Calculated properties

We ran hybrid DFT (HSE06) on a neutral Pd antisite on the Y site in YPdGa$_2$ [Cmcm, no. 63] (32-atom cell) and found that its electronic DOS in a window of about ±0.4 eV centered on the Fermi energy is 0.361 states/eV per atom.